First-principles data

rhombohedral Ba8Pd3Cu (space group R-3m, no. 166) | SOGGA | mean density of states in a window of roughly ±0.4 eV centred on EF: 0.768 states/eV per atom
Pb3Cd3S5Se (space group P1), neutral S vacancy (site 1 of 5), 24-atom cell, from the pure elements | r2SCAN+SOC (remark: doubtful: it includes the strain energy of another functional's geometry) | defect formation enthalpy ΔHf: 2.4 eV
hexagonal Zr2RuGa3 (space group P6_3/mmc, no. 194), neutral Ru monovacancy, 36-site supercell | HSE12 | mean density of states in a window of roughly ±0.4 eV centred on EF: 0.475 states/eV per atom
monoclinic Sr2UCu2S5(010) surface (space group C2/m, no. 12), 5.9 Å slab | hybrid DFT (HSE06) | magnetic moment per atom: 0.2 Bohr magnetons per atom
monoclinic Mn3Fe4 (space group C2/m, no. 12) | DFT-PBEsol | closest atom–atom distance: 2.386 angstrom
tetragonal RbO8 (space group P4/mmm, no. 123), neutral H interstitial, 36-atom host supercell, O-rich regime | SOGGA (remark: doubtful: it includes the strain energy of another functional's geometry) | defect formation enthalpy ΔHf: 2.6 eV
triclinic PtTeSe2S2 (space group P1, no. 1) | PET-OMat-S (machine-learned potential) (remark: doubtful: it includes the strain energy of another functional's geometry) | mixing enthalpy with respect to C2/m PtTeSe4 and C2/m PtTeS4: 8.138 meV atom⁻¹
trigonal MgPb2S2Se(11-20) surface (space group P3m1, no. 156), 4.1 Å slab | hybrid DFT (HSE06) | CBM depth below vacuum: 2.6 eV
LaPdHg (space group P31m), neutral Hg vacancy, 27-atom cell | hybrid DFT (HSE06) | mean density of states in a window of roughly ±0.4 eV centred on EF: 0.588 states/eV per atom
Hf2PtS3Se3, Bi incorporated on the Se sublattice (site 1 of 3) in a sheet, 1 of 9 replaced | DFT (r2SCAN) (remark: doubtful) | ionization energy: 5.0 eV
monoclinic Y2O3 (space group C2/m), Se substituting for O (site 5 of 5), 1 in 18 | DFT (r2SCAN) | substitution energy E_sub: 4.5 eV
chi-WCo3 | DFT (LDA) | magnetic moment per atom: 0.2 Bohr magnetons per atom
trigonal Fe2Si (diiron silicide) (space group P-3m1, no. 164), (11-20) surface, 7.8 Å slab | DFT (r2SCAN) | magnetic moment per atom: 1.3 Bohr magnetons per atom
orthorhombic Cd2HgSSe2(100) surface (space group Cmc2_1, no. 36), 12.8 Å slab | DFT (r2SCAN) | ionization energy: 5.9 eV
Sc10Sb3As3 (space group P-62m), neutral Sc-on-Sb antisite, 32-atom cell, from the pure elements | DFT (LDA) (remark: doubtful: it includes the strain energy of another functional's geometry) | defect formation enthalpy ΔHf: 3.6 eV
orthorhombic LaAuS2 (space group Pbcm, no. 57), neutral Cu interstitial, 32-site supercell | DFT (r2SCAN) (remark: doubtful) | net spin magnetization integrated over the cell: 0.000 μ_B | largest atomic spin magnetic moment: 0.000 μ_B
Sr2LaAg6, (10-10)-oriented film, film thickness ca. 14 Å, Miller–Bravais indices {11-20} in the hexagonal parent, Cu substitution at the outermost Ag positions | DFT-PBEsol (remark: doubtful) | mean density of states in a window of roughly ±0.2 eV centred on EF: 0.486 states/eV per atom
trigonal Sc3Pd2Cu (space group P-3m1, no. 164), Hf incorporated on the Sc sublattice (next to 1 Cu and 7 Pd), 1 of 18 replaced | DFT-PBEsol | mean density of states in a window of roughly ±0.4 eV centred on EF: 0.764 states/eV per atom
ilmenite-type magnesium titanate, Cd incorporated on the Ti sublattice, 7.14% Cd substitution | HLE17 | net spin magnetization integrated over the cell: 2 μ_B | largest atomic spin magnetic moment: 0.411 μ_B
trigonal Pt3TeS3Se2 (space group P3m1, no. 156), neutral F interstitial, supercell size: 36 atoms, reference: pure elements | HSE06+D3(BJ) (remark: doubtful: it includes the strain energy of another functional's geometry) | defect formation enthalpy ΔHf: -1.4 eV
monoclinic Ga2NAs (space group Cm, no. 8), neutral Ga monovacancy (next to 1 N), 32-site supercell | DFT (r2SCAN) | mean density of states in a window of roughly ±0.4 eV centred on EF: 0.140 states/eV per atom
delafossite silver indium oxide, Hg incorporated on the In sublattice, 1 of 7 replaced | DFT-PBEsol | substitution energy E_sub: 4.1 eV
orthorhombic Ta13Mo3 (space group Amm2, no. 38), neutral Ta monovacancy (site 5 of 7), 32-atom host supercell, Ta-rich regime | PET-OMAD-S (machine-learned potential) | defect formation enthalpy ΔHf: 3.5 eV
monoclinic PbSn5Te6(010) surface (space group C2/m, no. 12), 20.1 Å slab | SCAN+rVV10 | CBM depth below vacuum: 4.4 eV
tetragonal Ba2NbO4(001) surface (space group I4/mmm, no. 139), 19.8 Å slab | DFT (r2SCAN) | mean density of states in a window of roughly ±0.2 eV centred on EF: 0.421 states/eV per atom
monoclinic Mg2ZnCdS4 (space group Cm, no. 8) | PET-OMat-S (machine-learned potential) | bulk modulus: 57 GPa
YScCS (space group R3m), (11-20) surface, 7.1 Å film | hybrid DFT (HSE06) | CBM depth below vacuum: 2.4 eV
monoclinic PtPd3Ni4Si8 (space group Pm, no. 6) | DFT-PBEsol | mean density of states in a window of roughly ±0.4 eV centred on EF: 0.265 states/eV per atom
rhombohedral GaGeSe (space group R-3m, no. 166), two-dimensional (2D) nanosheet, layer count 1 | HISS | CBM depth below vacuum: 3.9 eV
trigonal ordered Sn0.5Ge0.25Si0.25 (space group P-3m1, no. 164), neutral Ge-on-Sn antisite (next to 1 Ge and 3 Sn), supercell size: 32 atoms, reference: pure elements | PET-OMat-S (machine-learned potential) | defect formation enthalpy ΔHf: -0.2 eV
Ta7NbN8 (space group C2), P substituting for N (site 4 of 4), 1 in 24 | r2SCAN+D3(BJ) | substitution energy E_sub: 3.2 eV
monoclinic In2Ga3Al2N7 (space group Cm, no. 8) | DFT (r2SCAN) | calculated widest DOS gap near the Fermi level EF: 1.565 eV | calculated E_LUMO − E_HOMO: 1.565 eV